DFT results

the reaction SiCl* → Cl* + Si* on Ru/Si-terminated CsCl-type RuSi(110) precovered with 14.4 Si per nm², 0.97 nm² cell / harmonic transition-state theory on rev-vdW-DF2 (remark: this method missed its lab check on clean surfaces' barriers; the surface itself rearranges; an adsorbed state may be short-lived; the barrier may be too high, as the path starts above the reactants' lowest state; the saddle has no imaginary mode on a rigid slab) / log10 of the forward rate constant in s⁻¹ (200 °C) 1.8 / log10 of the forward rate constant in s⁻¹ (300 °C) 3.8 / log10 of the forward rate constant in s⁻¹ (400 °C) 5.2 / log10 of the backward rate constant in s⁻¹ (300 °C, per site at unit coverages) 3.8
surface step SiH3N(CH3)2* → SiH2N(CH3)2* + H* on the Ni termination of δ-Ni2Si(100) (cell axes b < a < c) covered beforehand with 2.9 PF3 per nm², simulation cell of 1.05 nm² in the surface plane / harmonic transition-state theory on optB88-vdW//rev-vdW-DF2 (remark: the same calculation in rev-vdW-DF2 missed its lab check on clean surfaces' barriers; the layer rearranges into a higher form than its reference, and a lower one may exist; an adsorbed state may be short-lived; it may split as it lands; may be too fast, as any rise to the separated fragments isn't counted) / log10 of the forward rate constant in s⁻¹ (200 °C) 12.9 / log10 of the forward rate constant in s⁻¹ (300 °C) 13.0 / log10 of the forward rate constant in s⁻¹ (400 °C) 13.1
reaction Ru(cymene)(chd)* + O* → Ru(cymene)* + cyclo[CH(O)CH2CH2CHCHCH]* on Ru(10-15) precovered with 5.9 O per nm², 1.69 nm² cell, chd: 1,3-cyclohexadiene, cymene: p-cymene / harmonic transition-state theory on optB88-vdW//rev-vdW-DF2 (remark: the same calculation in rev-vdW-DF2 missed its lab check on clean surfaces' barriers; the layer rearranges into a higher form than its reference, and a lower one may exist; an adsorbate's ring lies on the surface, and has nearly left its metal; an adsorbed state may be short-lived; it may split as it lands; the barrier may be far too high, as the path may not begin at the reactant's lowest pose; the search may have missed a lower arrangement of the layer; a lower path, on which other bonds change too, may exist; an earlier saddle may be higher; may be too fast, as any rise to the separated fragments isn't counted) / log10 of the forward rate constant in s⁻¹ (200 °C, per site at unit coverages) -4.6 / log10 of the forward rate constant in s⁻¹ (300 °C, per site at unit coverages) -1.2 / log10 of the forward rate constant in s⁻¹ (400 °C, per site at unit coverages) 1.3
reaction Al(CH3CH(CH2)CH3)2I* → Al(CH3CH(CH2)CH3)I* + CH3CH(CH2)CH3* on Al/Cu-terminated η2-CuAl(001) (axes b < c < a) / harmonic transition-state theory on r2SCAN+rVV10//rev-vdW-DF2 (remark: the same calculation in rev-vdW-DF2 missed its lab check on barriers; no saddle was found on the path) / log10 of the forward rate constant in s⁻¹ (200 °C) 12.5 / log10 of the forward rate constant in s⁻¹ (300 °C) 12.7 / log10 of the forward rate constant in s⁻¹ (400 °C) 12.8 / log10 of the backward rate constant in s⁻¹ (300 °C, per site at unit coverages) 12.0 / log10 of the reaction probability per collision from the gas (300 °C) 0.0
the reaction AlCpCl2* → AlCpCl* + Cl* on Al/Co-terminated CoAl(110) / harmonic transition-state theory on r2SCAN+rVV10//rev-vdW-DF2 (remark: the same calculation in rev-vdW-DF2 missed its lab check on barriers; an adsorbate's ring lies on the surface, and has nearly left its metal; the slab's lower magnetic state isn't used) / log10 of the forward rate constant in s⁻¹ (200 °C) 11.9 / log10 of the forward rate constant in s⁻¹ (300 °C) 12.0 / log10 of the forward rate constant in s⁻¹ (400 °C) 12.1 / log10 of the backward rate constant in s⁻¹ (300 °C, per site at unit coverages) 10.1
*HCN → *CN + *H over Ir(100) / harmonic transition-state theory on optB88-vdW//rev-vdW-DF2 (remark: the same calculation in rev-vdW-DF2 missed its lab check on barriers) / log10 of the forward rate constant in s⁻¹ (200 °C) 6.4 / log10 of the forward rate constant in s⁻¹ (300 °C) 7.6 / log10 of the forward rate constant in s⁻¹ (400 °C) 8.5 / log10 of the backward rate constant in s⁻¹ (300 °C, per site at unit coverages) 6.5 / log10 of the reaction probability per collision from the gas (300 °C) 0.0
C2H6(ads) → 2 CH3(ads) on W(110) / harmonic transition-state theory on r2SCAN+rVV10//rev-vdW-DF2 (remark: the same calculation in rev-vdW-DF2 missed its lab check on barriers; only an estimate, as no saddle converged) / log10 of the forward rate constant in s⁻¹ (200 °C) 0.8 / log10 of the forward rate constant in s⁻¹ (300 °C) 3.0 / log10 of the forward rate constant in s⁻¹ (400 °C) 4.5 / log10 of the backward rate constant in s⁻¹ (300 °C, per site at unit coverages) -7.8 / log10 of the reaction probability per collision from the gas (300 °C) -8.5
reaction Rh(acac)(cod)* → Rh(CH3C(O)CHC(CH2)O)(cod)* + H* on Rh(211), acac: acetylacetonate, cod: 1,5-cyclooctadiene / harmonic transition-state theory on r2SCAN+rVV10//rev-vdW-DF2 (remark: the same calculation in rev-vdW-DF2 missed its lab check on barriers; the slab's lower magnetic state isn't used) / log10 of the forward rate constant in s⁻¹ (200 °C) 9.8 / log10 of the forward rate constant in s⁻¹ (300 °C) 10.3 / log10 of the forward rate constant in s⁻¹ (400 °C) 10.7 / log10 of the backward rate constant in s⁻¹ (300 °C, per site at unit coverages) 4.5
the reaction CH3C(CH2)O* → CH3C(CH)O* + H* on Pt(111) / harmonic transition-state theory on rev-vdW-DF2 (remark: this method missed its lab check on barriers) / log10 of the forward rate constant in s⁻¹ (200 °C) 8.1 / log10 of the forward rate constant in s⁻¹ (300 °C) 9.0 / log10 of the forward rate constant in s⁻¹ (400 °C) 9.6 / log10 of the backward rate constant in s⁻¹ (300 °C, per site at unit coverages) 6.6
the reaction Al(iPr-amd)(CH3)2* → Al(CH3)2* + iPr-amd* on Al-terminated Ni2Al3(10-11), iPr-amd: N,N'-diisopropylacetamidinate / harmonic transition-state theory on r2SCAN+rVV10//rev-vdW-DF2 (remark: the same calculation in rev-vdW-DF2 missed its lab check on barriers; the saddle has no imaginary mode on a rigid slab; the barrier may be far too high, as the path may not begin at the reactant's lowest pose; the saddle is mainly another motion than the bond's breaking) / log10 of the forward rate constant in s⁻¹ (200 °C) 7.1 / log10 of the forward rate constant in s⁻¹ (300 °C) 8.3 / log10 of the forward rate constant in s⁻¹ (400 °C) 9.1 / log10 of the backward rate constant in s⁻¹ (300 °C, per site at unit coverages) 3.0 / log10 of the reaction probability per collision from the gas (300 °C) 0.0
reaction Ni(CH2CHCH2)(Cp)* → Ni(Cp)* + CH2CHCH2* on Ni/Si-terminated NiSi(111) precovered with 2.6 H per nm², simulation cell of 1.16 nm² in the surface plane / harmonic transition-state theory on RPBE//rev-vdW-DF2 (remark: the layer rearranges into a higher form than its reference, and a lower one may exist; the barrier may be too high, as the path starts above the reactants' lowest state; may be too fast, as any rise to the separated fragments isn't counted; the reactant is unbound in this method, so this means little) / log10 of the forward rate constant in s⁻¹ (200 °C) 3.1 / log10 of the forward rate constant in s⁻¹ (300 °C) 5.0 / log10 of the forward rate constant in s⁻¹ (400 °C) 6.2
reaction Pt(PF3)* → Pt* + PF3* on Si-terminated PtSi(011) (axes b < a < c) precovered with 12.7 Pt per nm², simulation cell of 1.58 nm² in the surface plane / harmonic transition-state theory on RPBE//rev-vdW-DF2 (remark: the surface itself rearranges; the layer rearranges into a lower form than its reference; an adsorbed state may be short-lived; the layer has a lower arrangement that the search missed; the barrier may be far too high, as the path may not begin at the reactant's lowest pose; counts from the reactant's rearranged layer; the top may be too high, as its layer is in a higher form than the reactant's; the layer is metastable; only an estimate, as no saddle converged) / log10 of the forward rate constant in s⁻¹ (200 °C) 5.6 / log10 of the forward rate constant in s⁻¹ (300 °C) 6.7 / log10 of the forward rate constant in s⁻¹ (400 °C) 7.5
SiClF2* → SiClF* + F* on Co/Si-terminated CoSi2(110) / harmonic transition-state theory on rev-vdW-DF2 (remark: this method missed its lab check on barriers) / log10 of the forward rate constant in s⁻¹ (200 °C) 7.8 / log10 of the forward rate constant in s⁻¹ (300 °C) 8.7 / log10 of the forward rate constant in s⁻¹ (400 °C) 9.3 / log10 of the backward rate constant in s⁻¹ (300 °C, per site at unit coverages) 11.3
Al(C2H5)3F* → Al(C2H5)3* + F* on Al/Ru-terminated RuAl(110) / harmonic transition-state theory on r2SCAN+rVV10//rev-vdW-DF2 (remark: the same calculation in rev-vdW-DF2 missed its lab check on barriers; a bond is so stretched that an adsorbate may be little more than its pieces; the slab's lower magnetic state isn't used) / log10 of the forward rate constant in s⁻¹ (200 °C) 9.3 / log10 of the forward rate constant in s⁻¹ (300 °C) 9.9 / log10 of the forward rate constant in s⁻¹ (400 °C) 10.3
SiHBr3* dissociation to SiHBr2* and Br* on C54-phase TiSi2(131) with mixed Si/Ti termination (indexed with a < b < c) / harmonic transition-state theory on RPBE//rev-vdW-DF2 (remark: it probably has a faster way to split; further bonds break past the saddle) / log10 of the forward rate constant in s⁻¹ (200 °C) 12.3 / log10 of the forward rate constant in s⁻¹ (300 °C) 12.4 / log10 of the forward rate constant in s⁻¹ (400 °C) 12.5 / log10 of the backward rate constant in s⁻¹ (300 °C, per site at unit coverages) -5.7 / log10 of the reaction probability per collision from the gas (300 °C) -2.9
reaction Sc(Me-amd)Cp2* → Sc(cyclo[CCHCHCHCH])(Me-amd)(Cp)* + H* on Al/Sc-terminated Al3Sc(111) precovered with 6.9 CH3 per nm², 2.03 nm² cell, Me-amd: N,N'-dimethylacetamidinate / harmonic transition-state theory on optB88-vdW//rev-vdW-DF2 (remark: the same calculation in rev-vdW-DF2 missed its lab check on clean surfaces' barriers; may be too fast, as any rise to the separated fragments isn't counted) / log10 of the forward rate constant in s⁻¹ (200 °C) -6.6 / log10 of the forward rate constant in s⁻¹ (300 °C) -3.2 / log10 of the forward rate constant in s⁻¹ (400 °C) -0.8 / log10 of the reaction probability per collision from the gas (300 °C, if the layer doesn't block it) -14.5
I elimination from adsorbed SiH2I to adsorbed SiH2 on Si-terminated ZrSi2(021) (lattice axes c < a < b) / harmonic transition-state theory on RPBE//rev-vdW-DF2 (remark: a pose with a barely broken bond is lower) / log10 of the forward rate constant in s⁻¹ (200 °C) 8.8 / log10 of the forward rate constant in s⁻¹ (300 °C) 9.6 / log10 of the forward rate constant in s⁻¹ (400 °C) 10.2
the reaction MoCp2* + H* → Mo(Cp)* + CpH* on Si-terminated hexagonal MoSi2(10-11) / harmonic transition-state theory on r2SCAN+rVV10//rev-vdW-DF2 (remark: the same calculation in rev-vdW-DF2 missed its lab check on barriers; the surface itself rearranges; the path may rise further; only an estimate, as no saddle converged) / log10 of the forward rate constant in s⁻¹ (200 °C, per site at unit coverages) -3.6 / log10 of the forward rate constant in s⁻¹ (300 °C, per site at unit coverages) -0.5 / log10 of the forward rate constant in s⁻¹ (400 °C, per site at unit coverages) 1.6
the reaction Al(N(CH3)2)Cl* → Al(N(CH3)2)* + Cl* on Al-terminated D023-ZrAl3(110) / harmonic transition-state theory on RPBE//rev-vdW-DF2 / log10 of the forward rate constant in s⁻¹ (200 °C) 6.4 / log10 of the forward rate constant in s⁻¹ (300 °C) 7.5 / log10 of the forward rate constant in s⁻¹ (400 °C) 8.2 / log10 of the backward rate constant in s⁻¹ (300 °C, per site at unit coverages) 11.2
reaction Al(EtCp)Cl* → Al(EtCp)* + Cl* on Al-terminated NiAl(100) / harmonic transition-state theory on optB88-vdW//rev-vdW-DF2 (remark: the same calculation in rev-vdW-DF2 missed its lab check on barriers; an adsorbate's ring lies on the surface, and has nearly left its metal) / log10 of the forward rate constant in s⁻¹ (200 °C) 8.3 / log10 of the forward rate constant in s⁻¹ (300 °C) 9.1 / log10 of the forward rate constant in s⁻¹ (400 °C) 9.7 / log10 of the backward rate constant in s⁻¹ (300 °C, per site at unit coverages) 8.1
elementary step WF6* → WF5* + F* on tetragonal WSi2(112) (Si termination) with CH3 pre-adsorbed at 4.8 per nm², simulation cell of 1.24 nm² in the surface plane / harmonic transition-state theory on optB88-vdW//rev-vdW-DF2 (remark: the same calculation in rev-vdW-DF2 missed its lab check on clean surfaces' barriers; the layer rearranges into a higher form than its reference, and a lower one may exist; DFT didn't follow the whole path; may be too fast, as any rise to the separated fragments isn't counted) / log10 of the forward rate constant in s⁻¹ (200 °C) -4.4 / log10 of the forward rate constant in s⁻¹ (300 °C) -1.5 / log10 of the forward rate constant in s⁻¹ (400 °C) 0.6 / log10 of the reaction probability per collision from the gas (300 °C, if the layer doesn't block it) -11.2
reaction Cu(cyclo[CH2CH2CHCHCH2CHCHCH])(hfac)* → Cu(hfac)* + cyclo[CH2CH2CHCHCH2CHCHCH]* on Al/Cu-terminated θ-CuAl2(101), hfac: hexafluoroacetylacetonate / harmonic transition-state theory on RPBE//rev-vdW-DF2 (remark: a bond is so stretched that an adsorbate may be little more than its pieces) / log10 of the forward rate constant in s⁻¹ (200 °C) 11.5 / log10 of the forward rate constant in s⁻¹ (300 °C) 11.7 / log10 of the forward rate constant in s⁻¹ (400 °C) 11.8
SiH(CH3)3* → SiH(CH3)2* + CH3* on N(CH3)2/Mo(110) (N(CH3)2 precoverage = 4.5 nm⁻²), simulation cell of 1.12 nm² in the surface plane / harmonic transition-state theory on RPBE//rev-vdW-DF2 (remark: the layer rearranges into a higher form than its reference, and a lower one may exist; the barrier may be too low, as DFT didn't follow the whole path; may be too fast, as any rise to the separated fragments isn't counted; the reactant is unbound in this method, so this means little) / log10 of the forward rate constant in s⁻¹ (200 °C) -17.6 / log10 of the forward rate constant in s⁻¹ (300 °C) -12.4 / log10 of the forward rate constant in s⁻¹ (400 °C) -8.8
the reaction HfCp2(NH)Cl* → HfCp2NCl* + H* on Hf/N-terminated HfN(100) / harmonic transition-state theory on optB88-vdW//rev-vdW-DF2 (remark: the same calculation in rev-vdW-DF2 missed its lab check on barriers; the barrier may be too low, as DFT didn't follow the whole path; the barrier may be far too high, as the path may not begin at the reactant's lowest pose) / log10 of the forward rate constant in s⁻¹ (200 °C) -3.9 / log10 of the forward rate constant in s⁻¹ (300 °C) -0.9 / log10 of the forward rate constant in s⁻¹ (400 °C) 1.1 / log10 of the backward rate constant in s⁻¹ (300 °C, per site at unit coverages) -1.6